Calculated properties

| Formula | Space group | Case | Theory | E<sub>f</sub>(q = 0, E<sub>F</sub> = E<sub>VBM</sub>) [eV] |
|---|---|---|---|---|
| MgPt<sub>3</sub>O<sub>6</sub> | Cmmm | sulfur incorporated on the oxygen sublattice, site 8p at 0.21 0.37 0, in equilibrium with the phases into which the crystal would decompose | r²SCAN with HSE06 band edges | 4.43 |